- Sr2TeSe2 (I4/mmm): HSE06 computed direct band gap 2.120 eV, direction-averaged hole mass m_h (harmonic mean) 0.575 mₑ
- Mg3Zn3Se5Te (P3m1): SCAN0 computed direct band gap 2.764 eV, median photon energy hν for optical transitions 7.464 eV